Computed values

| Crystal | Space group | Case | Method | Mean atomic volume [A^3/atom] |
|---|---|---|---|---|
| CaScSb2 | I4/mmm, tetragonal | +1.2% equibiaxial strain in (001) | r2SCAN+rVV10 | 28.5 |
| Ti6Nb3FeRu2 | Cmmm | -3% uniaxial strain along [100] | HSE06 | 15.5 |